r2SCAN run on Cu2AgSbS4 (space group No. 121) finished: perceptual lightness L* = 58, CIELAB a* (+ red, − green) = 4, colour coordinate b* = -5, colour coordinate C* (CIELAB) = 6
r2SCAN run on SnFeNb (space group No. 216) finished: perceptual lightness L* = 75, CIELAB a* (+ red, − green) = 2, colour coordinate b* = -1, colour coordinate C* (CIELAB) = 2
r2SCAN run on A15 PdV3 finished: perceptual lightness L* = 86, CIELAB a* (+ red, − green) = -2, colour coordinate b* = 7, colour coordinate C* (CIELAB) = 7
r2SCAN+U run on FeSr3Ge2O9 (space group No. 164) finished: perceptual lightness L* = 38, CIELAB a* (+ red, − green) = 0.00, colour coordinate b* = -14, colour coordinate C* (CIELAB) = 14
r2SCAN run on Al3ZnLa12 (space group No. 123) finished: perceptual lightness L* = 88, CIELAB a* (+ red, − green) = -1, colour coordinate b* = 2, colour coordinate C* (CIELAB) = 2
r2SCAN+rVV10 run on C10H8BrS8 (space group C2/c) finished: perceptual lightness L* = 43, CIELAB a* (+ red, − green) = -3, colour coordinate b* = -7, colour coordinate C* (CIELAB) = 8
r2SCAN run on Ni5CuGe2 (space group Pbam) finished: perceptual lightness L* = 83, CIELAB a* (+ red, − green) = 1, colour coordinate b* = 7, colour coordinate C* (CIELAB) = 8
r2SCAN run on AlPdFeHf (space group No. 216) finished: perceptual lightness L* = 73, CIELAB a* (+ red, − green) = -3, colour coordinate b* = 5, colour coordinate C* (CIELAB) = 5
r2SCAN run on RhCaAs (space group No. 139) finished: perceptual lightness L* = 72, CIELAB a* (+ red, − green) = -5, colour coordinate b* = 1, colour coordinate C* (CIELAB) = 5
r2SCAN run on NbCuZn (space group P21/m) finished: perceptual lightness L* = 80, CIELAB a* (+ red, − green) = 1, colour coordinate b* = 2, colour coordinate C* (CIELAB) = 2
r2SCAN run on BaRh2Ga (space group R-3m) finished: perceptual lightness L* = 73, CIELAB a* (+ red, − green) = -2, colour coordinate b* = 1, colour coordinate C* (CIELAB) = 2
r2SCAN run on PtRh5 (space group No. 123) finished: perceptual lightness L* = 92, CIELAB a* (+ red, − green) = 0.00, colour coordinate b* = 3, colour coordinate C* (CIELAB) = 3
r2SCAN run on AlHf2Si (space group No. 11) finished: perceptual lightness L* = 75, CIELAB a* (+ red, − green) = 0.00, colour coordinate b* = 2, colour coordinate C* (CIELAB) = 2
r2SCAN run on GaCuIrTi (space group No. 216) finished: perceptual lightness L* = 77, CIELAB a* (+ red, − green) = 2, colour coordinate b* = 6, colour coordinate C* (CIELAB) = 6
r2SCAN run on MoFe2Si (space group No. 123) finished: perceptual lightness L* = 80, CIELAB a* (+ red, − green) = -1, colour coordinate b* = 5, colour coordinate C* (CIELAB) = 5
r2SCAN run on InPt12Hf3 (space group No. 123) finished: perceptual lightness L* = 81, CIELAB a* (+ red, − green) = 5, colour coordinate b* = -1, colour coordinate C* (CIELAB) = 5
r2SCAN run on InAuZr6 (space group No. 200) finished: perceptual lightness L* = 85, CIELAB a* (+ red, − green) = 5, colour coordinate b* = 5, colour coordinate C* (CIELAB) = 7
r2SCAN run on Hf2RhAu6 (space group C2/m) finished: perceptual lightness L* = 77, CIELAB a* (+ red, − green) = 0.00, colour coordinate b* = 1, colour coordinate C* (CIELAB) = 1
r2SCAN run on VAu3 (space group P4/mmm) finished: perceptual lightness L* = 81, CIELAB a* (+ red, − green) = 0.00, colour coordinate b* = 2, colour coordinate C* (CIELAB) = 2
r2SCAN run on Ga3AuLa (space group No. 119) finished: perceptual lightness L* = 82, CIELAB a* (+ red, − green) = 1, colour coordinate b* = 0.00, colour coordinate C* (CIELAB) = 1
r2SCAN run on nickel monoaluminide (NiAl) (space group No. 198) finished: perceptual lightness L* = 73, CIELAB a* (+ red, − green) = -2, colour coordinate b* = -9, colour coordinate C* (CIELAB) = 9
r2SCAN run on PdMg3 (space group No. 194) finished: perceptual lightness L* = 84, CIELAB a* (+ red, − green) = 3, colour coordinate b* = 2, colour coordinate C* (CIELAB) = 4
r2SCAN run on Au8Ag2Pd (space group No. 12) finished: perceptual lightness L* = 81, CIELAB a* (+ red, − green) = 4, colour coordinate b* = 9, colour coordinate C* (CIELAB) = 10
r2SCAN run on alpha-BiLi finished: perceptual lightness L* = 86, CIELAB a* (+ red, − green) = 7, colour coordinate b* = 0.00, colour coordinate C* (CIELAB) = 7